orthorhombic Y2Sc2BiS3 (Cmmm)
functional: BEEF-vdW
density of states within about 0.2 eV of the Fermi level: 0.461 states/eV per atom

cubic TiMo2Mn (F-43m)
functional: vdW-DF3-opt1
density of states within about 0.2 eV of the Fermi level: 0.723 states/eV per atom
mean Fermi velocity: 4.099 10⁵ m/s

Ti2Nb3Ru5 (P4/mmm), +3% shear strain between [001] and [110]
functional: AM05
density of states within about 0.2 eV of the Fermi level: 0.926 states/eV per atom

orthorhombic CoPtNiSi3 (Pmm2), +0.5% biaxial strain in the (100) plane
functional: DFT (PBEsol)
density of states within about 0.2 eV of the Fermi level: 0.546 states/eV per atom
energy relative to the unstrained cell: 0.163 meV/atom
mean in-plane stress, positive in tension: 0.455 GPa